| Compound | Space group | Case | Functional | Computed band gap [eV] |
|---|---|---|---|---|
| Cd₃SSe₂ | #44 | (010) facet, 6.4 Å thick film | HSE06@PBE | 2.4 |
| In₃Se₂S | #8 | freestanding sheet, 1L | HSE06@PBE | 2.4 |